r2SCAN+rVV10 shifted to the HSE06 gap predicts that Cs2Ce2MgSe6 (C2/m) has a n(589 nm, E ⊥ ab) of 2.46, an index of refraction for b-polarized light (589 nm) of 3.12 and a refractive index n along [100] at λ = 589 nm of 3.14.

r2SCAN+U+rVV10 shifted to the HSE06 gap predicts that CdMnIn2Cl6 (R-3) has a refractive index at 589 nm (E ⊥ c) of 2.11 and a real part of the refractive index for E ∥ c at 589 nm of 2.09.

r2SCAN+U+rVV10 shifted to the HSE06 gap gives GaV2Cl6 (C2/m) a refractive index (589 nm, 6° from c) of 2.37, a n(589 nm) nearly ⊥ bc of 2.27 and an index of refraction for b-polarized light (589 nm) of 3.40.

r2SCAN shifted to the HSE06 gap predicts that LiAgTiF6 (P-31c) has a refractive index at 589 nm (E ⊥ c) of 1.64 and a real part of the refractive index for E ∥ c at 589 nm of 1.66.

r2SCAN+rVV10 shifted to the HSE06 gap predicts that Cs6HCl2F3 (C2/m) has a refractive index at 589 nm in a direction 49° from the a axis of 1.61, an index of refraction for b-polarized light (589 nm) of 1.61 and a refractive index (589 nm, 34° from c) of 1.62.

r2SCAN shifted to the HSE06 gap gives GaRuF6 (R-3) a refractive index at 589 nm (E ⊥ c) of 1.64 and a real part of the refractive index for E ∥ c at 589 nm of 1.65.

r2SCAN shifted to the HSE06 gap predicts that AgSc(SeO3)2 (Pnma) has a refractive index n along [100] at λ = 589 nm of 1.88, an index of refraction for b-polarized light (589 nm) of 1.99 and a real part of the refractive index for E ∥ c at 589 nm of 1.95.

r2SCAN shifted to the HSE06 gap gives NaNbO2 (P63/mmc) a refractive index at 589 nm (E ⊥ c) of 3.46 and a real part of the refractive index for E ∥ c at 589 nm of 2.08.

r2SCAN shifted to the HSE06 gap predicts that YZnAsS (R-3m) has a refractive index at 589 nm (E ⊥ c) of 3.76 and a real part of the refractive index for E ∥ c at 589 nm of 3.43.

r2SCAN+rVV10 shifted to the HSE06 gap predicts that C23H34O3 (P1) has a refractive index (589 nm, 37° from c) of 1.60, a n(589 nm) at 28° from the b axis of 1.70 and a refractive index (589 nm, 53° from c) of 1.72.

r2SCAN+rVV10 shifted to the HSE06 gap gives CsCrP2SeS6 (C2) a n(589 nm, E ⊥ ab) of 2.21, an index of refraction for b-polarized light (589 nm) of 2.43 and a refractive index n along [100] at λ = 589 nm of 2.49.

r2SCAN+U shifted to the HSE06 gap gives BaPbNiF6 (P3) a refractive index at 589 nm (E ⊥ c) of 1.72 and a real part of the refractive index for E ∥ c at 589 nm of 1.69.

r2SCAN shifted to the HSE06 gap gives Rb2CdNp3O12 (C2/c) a n(589 nm) nearly ⊥ bc of 1.98, a refractive index (589 nm, 3° from c) of 2.04 and an index of refraction for b-polarized light (589 nm) of 2.05.

r2SCAN shifted to the HSE06 gap gives Mg3CdO4 (Pmn21) a refractive index n along [100] at λ = 589 nm of 1.79, an index of refraction for b-polarized light (589 nm) of 1.79 and a real part of the refractive index for E ∥ c at 589 nm of 1.81.

r2SCAN+rVV10 shifted to the HSE06 gap predicts that FrCu2ICl2 (P21/m) has a refractive index at 589 nm in a direction 48° from the a axis of 1.96, an index of refraction for b-polarized light (589 nm) of 2.00 and a refractive index (589 nm, 28° from c) of 2.02.

r2SCAN+rVV10 shifted to the HSE06 gap gives RbPdVS4 (I4/mcm) a refractive index at 589 nm (E ⊥ c) of 2.29 and a real part of the refractive index for E ∥ c at 589 nm of 3.08.

r2SCAN shifted to the HSE06 gap gives Li2Tl2US4 (C2/m) a refractive index at 589 nm in a direction 30° from the a axis of 2.43, a refractive index (589 nm, 50° from c) of 2.58 and an index of refraction for b-polarized light (589 nm) of 2.65.

r2SCAN+rVV10 shifted to the HSE06 gap gives C13H20N2O5 (C2/c) a refractive index (589 nm, 18° from c) of 1.58, an index of refraction for b-polarized light (589 nm) of 1.67 and a refractive index at 589 nm in a direction 46° from the a axis of 1.71.

r2SCAN shifted to the HSE06 gap predicts that La2MgTiO6 (C2/m) has a refractive index along a* (λ = 589 nm) of 2.15, an index of refraction for b-polarized light (589 nm) of 2.16 and a real part of the refractive index for E ∥ c at 589 nm of 2.20.

r2SCAN shifted to the HSE06 gap + SOC gives RbAu4TlP2 (I-4) a refractive index at 589 nm (E ⊥ c) of 4.03 and a real part of the refractive index for E ∥ c at 589 nm of 2.87.

r2SCAN shifted to the HSE06 gap + SOC predicts that K4YAc3O8 (R-3m) has a refractive index at 589 nm (E ⊥ c) of 1.89 and a real part of the refractive index for E ∥ c at 589 nm of 1.80.

r2SCAN shifted to the HSE06 gap + SOC predicts that RaAtF (P4/nmm) has a refractive index at 589 nm (E ⊥ c) of 2.12 and a real part of the refractive index for E ∥ c at 589 nm of 2.10.

r2SCAN+U shifted to the HSE06 gap gives LiFe(AsO4)(CO3) (P1) a n(589 nm) at 18° from the b axis of 1.83, a refractive index at 589 nm in a direction 28° from the a axis of 2.10 and a refractive index (589 nm, 13° from c) of 3.62.

r2SCAN+rVV10 shifted to the HSE06 gap predicts that Zn5Te4Se (P3m1) has a refractive index at 589 nm (E ⊥ c) of 2.87 and a real part of the refractive index for E ∥ c at 589 nm of 2.93.